* ZrSiC$_2$ (space group #160): PBE (remark: doubtful: the cell is unstable against strain in DFT) elastic stiffness c11 272.8 GPa, elastic stiffness c12 85.47 GPa, elastic stiffness c13 90.43 GPa, elastic stiffness c33 344.0 GPa, elastic stiffness c44 -7.68 GPa
* Al$_5$CuNiPt$_2$ (space group #156): MACE-MPA-0 (machine-learned potential) elastic stiffness c11 141.6 GPa, elastic stiffness c12 96.98 GPa, elastic stiffness c13 92.42 GPa, elastic stiffness c33 148.8 GPa, elastic stiffness c44 -14.78 GPa